PBEsol gives Y-doped tetragonal (P42/nmc) Hf0.5Zr0.5O2 with Y on 6.25% of cation sites and compensating vacancies on 1.56% of O sites (fully relaxed, single Hf15Zr15Y2O63 SQS) a shortest edge of the pseudocubic cell of 5.072 Å, a middle edge of the pseudocubic cell of 5.081 Å and a longest edge of the pseudocubic cell of 5.152 Å.
LDA on r2SCAN+rVV10 geometries predicts that Mg in place of Al at the 180° domain wall on (21-30) in wurtzite AlN (an IDB* with a kink every 2½ cells, whose step moves those kinks, at +2% biaxial strain across the polar axis, charge -1, one defect per 82 Å² of wall) (remark: not checked against measurements; uncorrected for its images' field, which can attract the wall) has a binding energy to the wall (positive if they attract) of 0.107 eV and a size of its energy difference between the two domains of 0.001 eV.